First-principles data

Crystal	Symmetry	Case	Theory	Remark	Result
Cl on O's site in amorphous Ga-Zn oxide (Ga:Zn = 1:5)	-	mean over sites	HSE06 (relaxed in HSE06)	a learned potential made the glass; not checked against measurements	Fermi level, counted upwards from the conduction band minimum, at which the ion takes two electrons and parts into a neutral O vacancy and a distant ion (charge +1) 0.15 eV
Si migration along the fcc Al Σ11 (113)[1-10] symmetric tilt GB	-	-	PBEsol	the same calculation in r2SCAN missed its lab check	segregation energy from its most stable site in bulk Al (negative if bound) -0.11 eV
alpha-Al2O3	R-3c	Ga on Al's site next to a vacancy of O, charge +1, spin 1/2, about C1 symmetry, nucleus: Al with 5 O at 1.78 to 1.96 Å, 2.88 Å from the atom with the most spin	HSE06	this charge is never the stable one; the isotropic part lacks core polarization	isotropic ²⁷Al hyperfine coupling a 13.5 MHz; axial ²⁷Al hyperfine coupling b (A∥ = a + 2b) 4.03 MHz
m-HfO2	-	defect pair of fluorine substituting for oxygen and calcium substituting for hafnium, charge 0, spin 1/2, on the O site with 3 Hf at a mean 2.08 Å, about C1 symmetry, nucleus: Hf with 7 O at 1.98 to 2.30 Å, 2.12 Å from the atom with the most spin	PBEsol on HSE06 geometries	this charge is never the stable one	net spin on the atom (in its Voronoi cell) -0.008 electrons
bare tetragonal SrTiO3(001), SrO-ended	-	ordered monolayer of C6H6O (R-OH → RO* + H*, R = phenyl, H* on a surface anion), molecules packed at 4.95 per nm², 3 to a cell	BEEF-vdW on rev-vdW-DF2 geometries	this kind of calculation missed its lab check; such changes were mostly too negative	change in work function on coating (the step in the vacuum level, with no band bending) 2.92 eV
gas-phase oxidative-addition pathway from NiCl2 + H2S to NiH(SH)Cl2	-	-	PW6B95-D3(BJ)//ωB97X-D3(BJ)	the same calculation in ωB97M-V missed its lab check on transition metals' reaction enthalpies; spin-contaminated; a species has a lower, rearranged form	reaction enthalpy at 298 K 172.4 kJ/mol
Al3Os2	I4/mmm, no. 139	free-standing [100] nanowire (d = 0.47 nm), Al2Os2 per period, 4 atoms in total	PBEsol on rescaled r2SCAN geometries	not checked against measurements; the relaxation wasn't fully converged	excess energy over the bulk crystal (0 K, surplus atoms referred to Os metal) 2.282 eV/atom; excess energy per nominal surface area (0 K, surplus atoms referred to Os metal) 3.17 J/m²
c-In2O3	-	defect pair of titanium substituting for indium and magnesium substituting for indium, charge 0, on the In site with 6 O at 2.18 Å and the In site with 6 O at 2.13 to 2.23 Å, atom: Ti with 6 O at 1.90 to 2.16 Å, part of the defect	HSE06 ΔSCF on r2SCAN geometries	such values missed their lab check, which had only other elements	core-level Ti 2p binding-energy shift (relative to Ti on In's site at charge +1) -0.41 eV
reaction Ru(Me-amd)2* → Ru(CH3NC(CH3)NCH2)(Me-amd)* + H* on Ru(10-15)	-	Me-amd: N,N'-dimethylacetamidinate	harmonic transition-state theory on optB88-vdW//rev-vdW-DF2	the same calculation in rev-vdW-DF2 missed its lab check on barriers; the barrier may be far too high, as the path may not begin at the reactant's lowest pose	log10 of the forward rate constant in s⁻¹ (200 °C) 4.6; log10 of the forward rate constant in s⁻¹ (300 °C) 6.0; log10 of the forward rate constant in s⁻¹ (400 °C) 7.0; log10 of the backward rate constant in s⁻¹ (300 °C, per site at unit coverages) 3.4
the aqueous oxidation of the Ge-Si bond of GeH(OH)2-SiH3 (a cluster model of SiGe) by H2O2 with F⁻	-	3 further explicit waters, etchant at 1 mol/L, its parts already together, multistep oxidation	ωB97M-V/C-PCM//B3LYP-D4	this method missed its lab check; ωB97M-V's barriers for Ge and SiGe are far above those from measured etch rates	Gibbs energy barrier at 25 °C (largest rise from the reactants or any minimum reached first) 64.9 kJ/mol; log10 of the Eyring rate per bond in s⁻¹ (25 °C, 1 mol/L of preassociated etchant) 1.4
amorphous GaZnO_x (Ga/Zn = 1/2)	-	Zn atom (bonded to 4 O; 3.44 Å from the defect) at an O vacancy holding two H (charge 0; as two H on metals; the missing O was bonded to 4 Zn; nearest metals Zn at 1.6 Å, Zn at 1.8 Å, Zn at 2.3 Å, Zn at 2.6 Å and Zn at 3.4 Å)	LAK on r2SCAN geometries	such values missed their lab check; a learned potential made the glass	quadrupole coupling C_Q of ⁶⁷Zn 27.9 MHz
InAs	F-43m	under a constant hydrostatic tension of 2 GPa, in tension along [111], other stresses relaxed, stress and strain counted from the hydrostatic state	r2SCAN	-	true tensile stress (at 1% tensile strain) 0.87 GPa; true tensile stress (at 2.5% tensile strain) 2.14 GPa; true tensile stress (at 5% tensile strain) 4.10 GPa; true tensile stress (at 7.5% tensile strain) 5.79 GPa; true tensile stress (at 10% tensile strain) 7.11 GPa; true tensile stress (at 12.5% tensile strain) 7.91 GPa
Ga vacancy near the Si3N4 interface on both polar faces of Al0.25Ga0.75N	-	d = 3.2 Å from interface 1 on the Al0.25Ga0.75N side, metal-polar Al0.25Ga0.75N (0001) contacting Si3N4, 4×N coordination	HISS	one site in one model; the defect moves or rebonds away from this site; includes a wider rearrangement of the stack; the same calculation in HSE06 missed its lab check	effective correlation energy U (charge +3) 0.99 eV
aqueous-phase ligand substitution step [VO(H2O)5]²⁺ + NH2OH ⇄ [VO(NH2OH)(H2O)4]²⁺ + H2O	-	ligand, in any protonation state: hydroxylamine	ωB97M-V/SMD//B3LYP-D4 with no outer waters	this method missed its lab check; the method's mean absolute error on like measurements is 9.3 log units	log10 of the binding constant at 25 °C 5.3; standard Gibbs energy of reaction at 25 °C -30.2 kJ/mol
HfO4Zr	Pc, no. 7	defect pair of scandium substituting for hafnium and nitrogen substituting for oxygen, polar orthorhombic phase, Hf and Zr in alternate (001) planes, charge +2, at a 3-fold site of O, C1 symmetry, local vibrational mode: the only one	r2SCAN	-	share of the mode's kinetic energy (on the defect's N) 0.65; share of the mode's kinetic energy (on an O 1.46 Å from the defect's N) 0.20; share of the mode's kinetic energy (on an O 1.47 Å from the defect's N) 0.14
dissociation of adsorbed HCl into adsorbed Cl and H on Ni(111)	-	-	harmonic transition-state theory on optB88-vdW//rev-vdW-DF2	the same calculation in rev-vdW-DF2 missed its lab check on barriers; the path may rise further; only an estimate, as no saddle converged	log10 of the forward rate constant in s⁻¹ (200 °C) 12.5; log10 of the forward rate constant in s⁻¹ (300 °C) 12.6; log10 of the forward rate constant in s⁻¹ (400 °C) 12.7; log10 of the backward rate constant in s⁻¹ (300 °C, per site at unit coverages) 0.6; log10 of the reaction probability per collision from the gas (300 °C) 0.0